First-principles data

Task: estimate the r2SCAN molecular dynamics result for the recoil ejection of Si from the surface of restructured bare β-Si3N4(0001) surface (one trajectory with 19.68 eV imparted along the outward normal to Si lying 0.61 Å below the uppermost atom and held to the surface by 4 Si-N bonds, 1.50 nm² surface cell at 0 K).
Answer: restoring force on Si at 43.07 fs 2.60 eV/Å, restoring force on Si at 53.1 fs 2.26 eV/Å, restoring force on Si at 66.2 fs 1.78 eV/Å, restoring force on Si at 80.64 fs 1.04 eV/Å and restoring force on Si at 100.58 fs 0.32 eV/Å